SrSn3Te4 (strontium tin telluride) (#65), Mössbauer signal from 119Sn nuclei
functional: r2SCAN+rVV10
⟨δ⟩ relative to CaSnO3 or SnO2: 3.65 mm/s

Ca3Mg4Sn4 intermetallic (#71), Mössbauer signal from 119Sn nuclei
functional: r2SCAN
⟨δ⟩ relative to CaSnO3 or SnO2: 1.81 mm/s

Y3AuSn3 intermetallic (#12), Mössbauer signal from 119Sn nuclei
functional: r2SCAN
⟨δ⟩ relative to CaSnO3 or SnO2: 1.83 mm/s

Y3Cu4Sn4 intermetallic (#71), Mössbauer signal from 119Sn nuclei
functional: r2SCAN
⟨δ⟩ relative to CaSnO3 or SnO2: 1.67 mm/s

LaPtAgSn2 intermetallic (#129), Mössbauer signal from 119Sn nuclei
functional: r2SCAN
⟨δ⟩ relative to CaSnO3 or SnO2: 1.67 mm/s

NiAuSn4 intermetallic (#14), Mössbauer signal from 119Sn nuclei
functional: r2SCAN
⟨δ⟩ relative to CaSnO3 or SnO2: 2.38 mm/s

Nd3Cu4Sn4 intermetallic (#71), Mössbauer signal from 119Sn nuclei
functional: r2SCAN
⟨δ⟩ relative to CaSnO3 or SnO2: 1.74 mm/s

LaPdAuSn2 intermetallic (#11), Mössbauer signal from 119Sn nuclei
functional: r2SCAN
⟨δ⟩ relative to CaSnO3 or SnO2: 1.78 mm/s

La3AuSn3 intermetallic (#12), Mössbauer signal from 119Sn nuclei
functional: r2SCAN
⟨δ⟩ relative to CaSnO3 or SnO2: 1.93 mm/s

Y3RhSn2 intermetallic (#62), Mössbauer signal from 119Sn nuclei
functional: r2SCAN
⟨δ⟩ relative to CaSnO3 or SnO2: 1.76 mm/s

ScIr4Sn6 intermetallic (#121), Mössbauer signal from 119Sn nuclei
functional: r2SCAN
⟨δ⟩ relative to CaSnO3 or SnO2: 1.70 mm/s

cobalt distannide (CoSn2) (#12), Mössbauer signal from 119Sn nuclei
functional: r2SCAN
⟨δ⟩ relative to CaSnO3 or SnO2: 2.12 mm/s